compound  symmetry  case  method  remark  result
Zn₂InAlO₅  No. 194  -  DFT-r2SCAN  -  softest optical mode frequency at q = 0 (negative if unstable) 31.30 cm-1; average ε∞ 3.796; mean long-wavelength refractive index 1.948; Δn (ne − no) -0.028
Co₂Pd  No. 164  -3% biaxial strain in the (0001) plane  DFT-PBEsol  -  softest optical mode frequency at q = 0 (negative if unstable) 96.88 cm-1
FeGeSi  Cmmm  -  PET-OMat-S (machine-learned potential)  -  softest optical mode frequency at q = 0 (negative if unstable) 99.80 cm-1
Hf₂VMoN₄  No. 99  -  PET-OMat-S (machine-learned potential)  not the ground state  softest optical mode frequency at q = 0 (negative if unstable) -107.3 cm-1
GaInPSb  No. 160  -0.8% uniaxial strain along [0001]  PET-MAD-S 1.6 (machine-learned potential)  -  softest optical mode frequency at q = 0 (negative if unstable) 50.27 cm-1
CuAu-ordered GaInP₂  -  -  GFN1-xTB (tight binding)  -  softest optical mode frequency at q = 0 (negative if unstable) 69.14 cm-1
TlLiOS  No. 129  -  vdW-DF-cx  -  softest optical mode frequency at q = 0 (negative if unstable) -91.88 cm-1
Ca2NH  P-3m1  +4.5% shear strain between [11-20] and [1-100]  PET-OMAD-S (machine-learned potential)  -  softest optical mode frequency at q = 0 (negative if unstable) 176.4 cm-1
L12 Cu₃Zn  -  -  SevenNet-l3i5 (machine-learned potential)  -  softest optical mode frequency at q = 0 (negative if unstable) 158.5 cm-1
hexagonal diamond Si  No. 194  -  DFT-PBE  -  softest optical mode frequency at q = 0 (negative if unstable) 102.0 cm-1
CoPd₃Si₈  No. 47  -  MACE-MPA-0 (machine-learned potential)  -  softest optical mode frequency at q = 0 (negative if unstable) 28.31 cm-1
rock-salt HfN  Fm-3m  +2.25% biaxial strain in the (001) plane, other dimensions held  DFT-PBE  -  softest optical mode frequency at q = 0 (negative if unstable) 416.6 cm-1